DFT results

Compound	Space group	System	Theory	Remark	Highest Γ-point phonon frequency [cm⁻¹]
B2 CoAl	Pm-3m	+3% biaxial strain in the (111) plane	MACE-MPA-0 (machine-learned potential)	without LO-TO splitting	296
Pb2Cd3S3Te2	R3m	-	PET-OMat-S (machine-learned potential)	without LO-TO splitting	246
L12 Ni3Sn	Pm-3m	-0.8% uniaxial strain along [001]	PET-OMAD-S (machine-learned potential)	without LO-TO splitting	261
Mg2La2Pd	I4/mmm, #139	on the lattice of Mg2Sc2Pd	DFT (PBEsol)	without LO-TO splitting	298